Within r2SCAN, the (0001) surface of Sc4Rh2Ga [R-3m] (7.3 Å film) is found to have a ⟨d_NN⟩ of 2.757 Å, an extent of the slab's atomic coordinates along the surface normal of 5.586 Å and a minimum atomic pair distance r_min of 2.729 Å.
A (101)-oriented surface of YScAs [P4/nmm] (14.4 Å thick layer) was studied in r2SCAN, where its ⟨d_NN⟩ equals 2.874 Å, its extent of the slab's atomic coordinates along the surface normal equals 13.12 Å and its minimum atomic pair distance r_min equals 2.776 Å.
A (10-10) surface slab of MnNi5 (approximately 7 Å in thickness, {11-20}-oriented in the parent hexagonal frame, palladium in place of the outermost nickel) was studied in PBEsol, where its ⟨d_NN⟩ equals 2.440 Å, its distance between the outermost atomic planes equals 6.731 Å and its nearest-neighbour distance from a substitution site to the rest of the slab equals 2.493 Å.
A (001)-oriented surface of Mg2GeSi2O8 [C2/m] (15.2 Å thick layer) was studied in r2SCAN, where its ⟨d_NN⟩ equals 1.708 Å, its extent of the slab's atomic coordinates along the surface normal equals 14.49 Å and its minimum atomic pair distance r_min equals 1.562 Å.
Within r2SCAN, the (110) surface of Ir8Pd [I4/mmm] (11.5 Å film) is found to have a ⟨d_NN⟩ of 2.662 Å, an extent of the slab's atomic coordinates along the surface normal of 9.494 Å and a minimum atomic pair distance r_min of 2.637 Å.
A (110)-oriented surface of Pd7Al3 [C2/m] (3.9 Å thick layer) was studied in r2SCAN, where its ⟨d_NN⟩ equals 2.487 Å, its extent of the slab's atomic coordinates along the surface normal equals 2.860 Å and its minimum atomic pair distance r_min equals 2.405 Å.
A (001)-oriented surface of CrB-type strontium monogermanide (18.6 Å thick layer) was studied in r2SCAN, where its ⟨d_NN⟩ equals 2.920 Å, its extent of the slab's atomic coordinates along the surface normal equals 17.25 Å and its minimum atomic pair distance r_min equals 2.523 Å.
A (11-20)-oriented surface of Hf2ZrC2N [P-3m1] (9.8 Å thick layer) was studied in r2SCAN, where its ⟨d_NN⟩ equals 2.184 Å, its extent of the slab's atomic coordinates along the surface normal equals 8.132 Å and its minimum atomic pair distance r_min equals 2.130 Å.
Within r2SCAN, the (100) surface of In2GaAlTe4 [C2] (17.6 Å film) is found to have a ⟨d_NN⟩ of 2.756 Å, an extent of the slab's atomic coordinates along the surface normal of 17.87 Å and a minimum atomic pair distance r_min of 2.528 Å.
Within PBEsol, a (111) surface slab of IrRh3 (approximately 11 Å thick, with Sb on the outermost Ir sites) is found to have a ⟨d_NN⟩ of 2.653 Å, a distance between the outermost atomic planes of 9.397 Å and a nearest-neighbour distance from a substitution site to the rest of the slab of 2.705 Å.
Within PBEsol, a (11-20) surface slab of Sr2LaTe3 (t_film ≈ 9 Å, surface ∥ parent {110}_cubic, outermost Sr → Ca) is found to have a ⟨d_NN⟩ of 3.123 Å, a distance between the outermost atomic planes of 7.128 Å and a nearest-neighbour distance from a substitution site to the rest of the slab of 3.017 Å.
Within HSE06, a (010)-oriented surface of Mg2CdTe3 [Cc] (20.5 Å thick layer) is found to have a ⟨d_NN⟩ of 2.780 Å, an extent of the slab's atomic coordinates along the surface normal of 18.71 Å and a minimum atomic pair distance r_min of 2.727 Å.
A (100) surface slab of BaInP (≈8-Å-thick layer with the outermost Ba substituted by Ca, indices in the ordered crystal's lattice basis) was studied in PBEsol, where its ⟨d_NN⟩ equals 2.619 Å, its distance between the outermost atomic planes equals 5.612 Å and its nearest-neighbour distance from a substitution site to the rest of the slab equals 2.674 Å.
Within PBEsol, a (110)-oriented surface of MnFe8 [I4/mmm] (11.8 Å thick layer) is found to have a ⟨d_NN⟩ of 2.390 Å, an extent of the slab's atomic coordinates along the surface normal of 9.820 Å and a minimum atomic pair distance r_min of 2.348 Å.
Within r2SCAN, a (11-20)-oriented surface of Sc4Pd2AuIn [R-3m] (11.8 Å thick layer) is found to have a ⟨d_NN⟩ of 2.784 Å, an extent of the slab's atomic coordinates along the surface normal of 10.24 Å and a minimum atomic pair distance r_min of 2.602 Å.
A (100)-oriented surface of Mg3Hf2TaN6 [C2/m] (13.3 Å thick layer) was studied in r2SCAN, where its ⟨d_NN⟩ equals 2.152 Å, its extent of the slab's atomic coordinates along the surface normal equals 11.14 Å and its minimum atomic pair distance r_min equals 2.081 Å.